First-principles data

The Ag–vacancy complex (AgZn–VZn) in ZnO (charge 0, spin 1/2, about Cs symmetry, nucleus: Zn with 4 O at 1.97 to 1.98 Å, 2.99 Å from the atom with the most spin) was studied in DD-PBE0 on HSE06 geometries, where its ⁶⁷Zn quadrupolar coupling constant C_Q equals -0.70 MHz and its atomic spin population (Voronoi partitioning) equals -0.003 electrons.